Simulation summary

With r²SCAN+rVV10//rev-vdW-DF2, we obtain for cyclo[CH(O)CH2CHCHCHCH] adsorbed on Rh(111) (remark: the same calculation in rev-vdW-DF2 missed its lab check; the slab's lower magnetic state isn't used) a formation energy referenced to gas-phase H2O, CH4 and H2 of 5.64 eV.
With rev-vdW-DF2, we obtain for Ru(chd) adsorbed on Ru(0001) precovered with 1.9 C6H6 per nm² (1.59 nm² cell, chd: 1,3-cyclohexadiene) (remark: this method missed its lab check on clean surfaces) an E_form (ref. Ru(s), CH4(g), H2(g)) of 5.96 eV.
Calculations on CH3CH2C adsorbed on Mo(321) with RPBE//rev-vdW-DF2 (remark: the same calculation in rev-vdW-DF2 missed its lab check) yield a formation energy w.r.t. CH4(g) + H2(g) of 2.51 eV.